Computed values

* Cd$_3$InO$_6$Sc in R3m, rhombohedral, at 10 GPa: DFT-PBEsol electron effective mass m* 0.18 m_0
* AlAs$_2$Ga$_5$P$_4$ in P3m1, trigonal, +0.8% uniaxial strain along [11-20]: DFT-PBEsol (remark: doubtful: the result may have an error that comes from the set-up or the analysis) electron effective mass m* 0.22 m_0
* BaB2ZrO6 in R-3: DFT-PBEsol electron effective mass m* 1.29 m_0
* LiO$_6$RbTa$_2$ in R32, rhombohedral, on the lattice of KLiTa2O6: DFT (r2SCAN) electron effective mass m* 0.49 m_0
* CdS (cadmium sulfide) in P6$_3$mc, hexagonal, +1% biaxial strain in the (10-10) plane: revPBE electron effective mass m* 0.13 m_0; vs observed: unstrained CdS (phase not stated): electron mass 0.2 m_e (isotropic)
* YAl4BN6 in P3m1, at 3 GPa: DFT (LDA) electron effective mass m* 1.67 m_0
* ilmenite-type lithium tantalate: DFT (LDA) electron effective mass m* 2.72 m_0
* WSeS in P-3m1, -1.2% uniaxial strain along [1-100]: vdW-DF-C09 electron effective mass m* 0.47 m_0
* CdHgS$_4$Zn$_2$ in P3m1, trigonal, at 6 GPa: r²SCAN+D3(BJ) electron effective mass m* 0.16 m_0
* ilmenite-type ZnSnO3 in R-3, +1% biaxial strain in the (0001) plane: DFT (LDA) electron effective mass m* 0.17 m_0
* AlCl3, sheet: DFT-PBE (remark: doubtful) electron effective mass m* 1.72 m_0
* BrF$_3$ (bromine trifluoride) in Cmc2$_1$, orthorhombic: PBE+D3(BJ) electron effective mass m* 1.48 m_0
* AlGa3N4 in Pc: vdW-DF-cx electron effective mass m* 0.20 m_0
* ordered In$_{1.5}$Ga$_{0.5}$O$_3$ in R3, rhombohedral, +2.4% biaxial strain in the (11-20) plane: r²SCAN+rVV10 electron effective mass m* 0.19 m_0
* BiHf$_2$KO$_6$ in Pmm2, orthorhombic, -3% uniaxial strain along [010]: SCAN electron effective mass m* 0.57 m_0
* HfO$_8$Sn$_3$ in Cmmm, orthorhombic, at 4.5 GPa: SCAN electron effective mass m* 0.23 m_0
* AsGa$_3$PSb in Imm2, orthorhombic: DFT (r2SCAN) electron effective mass m* 0.07 m_0
* AsBiF$_{12}$Li$_2$ in P$\bar{1}$, triclinic, -1% uniaxial strain along [001]: vdW-DF electron effective mass m* 2.06 m_0
* Ge$_2$Mg$_3$O$_7$ in Cmc2$_1$, orthorhombic: DFT-PBEsol electron effective mass m* 0.37 m_0
* Pb7S6Se in C2/m, -1% uniaxial strain along [001]: DFT (r2SCAN) electron effective mass m* 0.17 m_0
* O$_2$SnZn in Imma, orthorhombic: DFT (LDA) electron effective mass m* 0.24 m_0
* SnS (tin monosulfide), free-standing 2D crystal, on the lattice of SnSe: DFT-PBEsol electron effective mass m* 0.19 m_0
* Bi$_2$FeInO$_6$ in R3, rhombohedral: LDA+U electron effective mass m* 2.20 m_0
* Ge$_6$Si$_5$Sn in Pm, monoclinic, +1.6% uniaxial strain along [100]: GLLB-SC (remark: doubtful: the k-points may have missed a band edge, or a crossing of bands) electron effective mass m* 0.36 m_0